Simulation summary

At the DFT (r2SCAN) level, intermetallic Li$_2$MgPd$_3$ [P-3m1] shows a total magnetic moment per atom of 0.00 μB per atom.
According to DFT (r2SCAN), praseodymium scandium iridium oxide (Pr$_2$ScIrO$_6$) [P2$_1$/c] (remark: 4f levels left out) has a calculated VBM–CBM gap of 2.33 eV.
At the r2SCAN+rVV10 level, yttrium silver magnesium chloride (YAgMgCl$_6$) [P312] shows a maximum zone-center phonon frequency without the nonanalytic correction of 292 1/cm, a phonon frequency ω of the strongest Raman-active mode with 120 < ω < 400 cm⁻¹ of 264 1/cm, an absolute Raman efficiency of the dominant line in the 120–400 cm⁻¹ window of 73.7 10⁻⁹ per cm and steradian, a combined scattering efficiency of all Raman peaks from 120 to 400 cm⁻¹ (longitudinal optical phonons omitted) of 172.4 10⁻⁹ per cm and steradian and an area of the dominant Raman band in the 120–400 cm⁻¹ window normalised to the whole-spectrum area of 35 %.
At the DFT (r2SCAN) level, magnesium iridium arsenide (Mg$_4$Ir$_7$As$_6$) [Im-3m] shows a total magnetic moment per atom of 0.00 μB per atom.
According to hybrid DFT (HSE06), YNbN2 [P63/mmc] has a calculated VBM–CBM gap of 0.34 eV.
According to r2SCAN+rVV10, half-Heusler TiPdSn [F-43m] has a mean atomic volume of 19.4 Å^3/atom.
At the phonons alone in PBEsol, at 300 K level, IrLa2I [#164] shows an electronic mean free path ℓ at T = 300 K of 6.8 nm.
At the DFT (r2SCAN) level, LiCa4Sb2N [I-4m2] shows a maximum eigenvalue of the hole effective-mass tensor of 0.34 m0, a separation ΔE between the top valence band and the next lower band at the hole band edge of 0.00 eV, a minimum interband spacing to the next-higher band over near-edge electron states of 0.30 eV, a minimum splitting between the top two valence bands near the VBM of 0.00 eV, an energy separation between the CBM and the opposite-spin conduction band edge of 0.00 eV and an energy separation between the VBM and the opposite-spin valence band edge of 0.00 eV.
According to DFT (r2SCAN), calcium lanthanum nitride (Ca$_2$La$_2$N$_3$) [R-3m] has a mean atomic volume of 21.3 Å^3/atom.
According to r2SCAN+rVV10, KTlC4 [Cmmm] has a mean atomic volume of 18.3 Å^3/atom.
According to DFT (r2SCAN), scandium zirconium sulfide (ScZrS$_2$) [R-3m] has a total magnetic moment per atom of 0.00 μB per atom.
At the r2SCAN+rVV10 level, cesium lithium titanium selenide (CsLiTiSe$_3$) [Cmc2$_1$] shows a minimum optical phonon frequency at q = 0 of 36 1/cm and a highest zone-centre phonon wavenumber with the longitudinal-optical (LO) correction of 456 1/cm.